DFT results

Task: estimate the r2SCAN result for trigonal ordered Ge₀.₅Si₀.₅O₂ [P321] (-0.8% biaxial strain in the (0001) plane).
Answer: E_strain 0.760 meV/atom and ⟨σ_∥⟩ (tension positive) -0.546 GPa

Q: What does SevenNet-0+D3(BJ) (machine-learned potential) give for rhombohedral NaS₂Yb [R3̄m] (-2% uniaxial strain along [0001]) (remark: doubtful: it relaxed to a cell whose proportions differ from the given one's by over 8%)?
A: The E_strain is 0.148 meV/atom and the longitudinal stress in uniaxial tension (+) or compression (−) is -0.093 GPa.

Task: estimate the PBEsol result for cubic ordered In₀.₇₅Ga₀.₂₅N [P4̄3m] (+3.6% biaxial strain in the (110) plane).
Answer: E_strain 30.38 meV/atom and ⟨σ_∥⟩ (tension positive) 9.303 GPa

Task: estimate the PET-OMAD-S (machine-learned potential) result for rhombohedral ordered PbS₀.₅Se₀.₅ [R3̄m] (+2.4% biaxial strain in the (10-10) plane).
Answer: E_strain 6.080 meV/atom and ⟨σ_∥⟩ (tension positive) 1.471 GPa

Q: What does PET-OMAD-S (machine-learned potential) give for orthorhombic ordered Sr₁.₅Ca₁.₅AuZn₀.₅Hg₀.₅ [Amm2] (-1.2% biaxial strain in the (001) plane)?
A: The E_strain is 1.361 meV/atom and the ⟨σ_∥⟩ (tension positive) is -0.628 GPa.

Q: What does PET-OMAD-S (machine-learned potential) give for Ba2LaTaO6 [R-3] (-1.5% uniaxial strain along [0001])?
A: The E_strain is 1.394 meV/atom and the longitudinal stress in uniaxial tension (+) or compression (−) is -1.951 GPa.

Q: What does PET-OMAD-S (machine-learned potential) give for a sheet of Mo2SeTe3 (+1% uniaxial strain along a shortest lattice vector, other dimensions held)?
A: The E_strain is 1.095 meV/atom and the in-plane uniaxial stress (+ tensile, − compressive) is 0.993 N/m.

Task: estimate the PET-OMat-S (machine-learned potential) result for tetragonal AuNiO₂ [P4̄m2] (+1.2% uniaxial strain along [110]).
Answer: E_strain 0.113 meV/atom and longitudinal stress in uniaxial tension (+) or compression (−) 0.206 GPa